First-principles data

RPBE predicts that a regular Si-O bond near the interface of SiO2 on Si(001) (0.5 Å into the Si from interface 1, total charge 0, reaction: Si-O + H2 → Si-H + H-O) (remark: one path at one site in one model; not checked against measurements) has a formation energy of the initial state from the neutral site and gas-phase H2 of 0.41 eV, an apparent reaction barrier measured from the isolated neutral site and gaseous H2 of 2.37 eV and a FS energy referenced to the separated reactants, neutral site and gas-phase H2 of 1.39 eV.

hybrid DFT (HSE06) predicts that missing O atom near the interface of a HfO2 film on Ge(001) (0.4 Å into the amorphous HfO2 from interface 1, the upper (001) face of Ge against HfO2, total charge 0, reaction: the O vacancy + H2 → 2 H on its cations) (remark: one path at one site in one model; the bonds that change differ from those named; not checked against measurements) has a formation energy of the initial state from the neutral site and gas-phase H2 of 0.15 eV, an apparent reaction barrier measured from the isolated neutral site and gaseous H2 of 1.63 eV and a FS energy referenced to the separated reactants, neutral site and gas-phase H2 of -0.28 eV.